Computed values

Task: estimate the SevenNet-0 (machine-learned potential) result for Te₂SeSO₈ (Cm).
Answer: volume 16.5 Å³ per atom

Q: What does PBEsol give for AgCu5 (P4/mmm)?
A: The volume is 12.3 Å³ per atom.

Task: estimate the PBEsol result for MgZnAg₄Si₂S₈ (Amm2).
Answer: volume 20.6 Å³ per atom

Task: estimate the r2SCAN result for YbPdIr (Imma) (remark: doubtful: two programs disagree under PBEsol).
Answer: volume 17.7 Å³ per atom

Q: What does MACE-MPA-0 (machine-learned potential) give for Sc₃Ti₂N₄ (C2/m)?
A: The volume is 12.0 Å³ per atom.

Task: estimate the PBEsol result for Ta₅Mo₂ (I4/mmm).
Answer: volume 16.9 Å³ per atom

Task: estimate the r2SCAN result for Fe2PtPdNi2 (P4/mmm).
Answer: volume 12.7 Å³ per atom

Task: estimate the PET-OMat-S (machine-learned potential) result for Sc₂ZnN (Cmcm).
Answer: volume 15.3 Å³ per atom

Task: estimate the r2SCAN result for Ti₂FeRuAl₄ (P4̄m2).
Answer: volume 13.8 Å³ per atom

Task: estimate the MACE-MPA-0 (machine-learned potential) result for BeCdHg2Te4 (I-4).
Answer: volume 32.9 Å³ per atom

Q: What does MACE-MPA-0 (machine-learned potential) give for YAgPb₂S₄ (P2/m)?
A: The volume is 24.4 Å³ per atom.

Q: What does r2SCAN give for SrYPb₆ (Fm3̄m)?
A: The volume is 29.9 Å³ per atom.